{"formula": "lithium palladium gallium chloride (LiPdGaCl6)", "sg": "P-31c", "xc": "DFT (PBEsol)", "remark": "doubtful: a missing or small moment may come from starting with too little spin, or none", "density of states within about 0.4 eV of the Fermi level [states/eV per atom]": 0.482}
{"formula": "titanium niobium aluminum carbide (Ti3NbAl2C2)", "sg": "P-6m2", "xc": "r2SCAN meta-GGA", "density of states within about 0.4 eV of the Fermi level [states/eV per atom]": 0.329}
{"formula": "CdCuSSe", "sg": "R3m", "xc": "DFT (PBEsol)", "density of states within about 0.4 eV of the Fermi level [states/eV per atom]": 0.533}
{"formula": "Hf3MoN2", "sg": "Cc", "xc": "r²SCAN+D3(BJ)-ATM", "density of states within about 0.4 eV of the Fermi level [states/eV per atom]": 0.378}
{"formula": "HfW2Ti5C8", "sg": "C2/m", "case": "+3.38% shear strain between [010] and [001]", "xc": "r2SCAN meta-GGA", "density of states within about 0.4 eV of the Fermi level [states/eV per atom]": 0.248, "energy relative to the unstrained cell [meV/atom]": 8.195, "shear stress [GPa]": 7.385}
{"formula": "Mn-Fe-Pd compound MnFePd", "sg": "I4mm", "case": "strained +1.2% in shear between [001] and [100]", "xc": "DFT (PBE)", "density of states within about 0.4 eV of the Fermi level [states/eV per atom]": 1.152, "energy relative to the unstrained cell [meV/atom]": 0.601, "shear stress [GPa]": 1.196}
{"formula": "cobalt platinum nickel phosphide (Co2PtNiP2)", "sg": "P-62m", "xc": "r2SCAN meta-GGA", "density of states within about 0.4 eV of the Fermi level [states/eV per atom]": 0.479}
{"formula": "niobium nitride (Nb5N6)", "sg": "P63/mcm", "case": "biaxially strained by +2% in the (11-20) plane", "xc": "r²SCAN+rVV10", "remark": "doubtful", "density of states within about 0.4 eV of the Fermi level [states/eV per atom]": 0.288}
{"formula": "platinum chromium oxide (PtCrO2)", "sg": "C2/m", "case": "uniaxially strained by +3% along [001], zero transverse strain", "xc": "DFT (PBE)", "density of states within about 0.4 eV of the Fermi level [states/eV per atom]": 0.231, "largest spin moment on one atom [μB]": 2.675, "energy relative to the unstrained cell [meV/atom]": 15.80, "uniaxial stress, positive in tension [GPa]": 14.78}
{"formula": "LuLaRu6Si4", "sg": "P6/mmm", "case": "at 3 GPa", "xc": "DFT (PBEsol)", "density of states within about 0.4 eV of the Fermi level [states/eV per atom]": 0.805}
{"formula": "Pd-Hg compound Pd5Hg", "sg": "P3m1", "xc": "optB88-vdW", "remark": "doubtful", "density of states within about 0.4 eV of the Fermi level [states/eV per atom]": 1.205}
{"formula": "Ir5B4", "sg": "P63/mmc", "case": "+2% biaxial strain in the (0001) plane", "xc": "DFT (PBEsol)", "density of states within about 0.4 eV of the Fermi level [states/eV per atom]": 0.404, "mean in-plane stress, positive in tension [GPa]": 6.018}